Simulation summary

Compound, Space group, Theory, Atomic volume [Å³ per atom]
TiCo7, P-6m2, PET-OMat-S (machine-learned potential), 11.2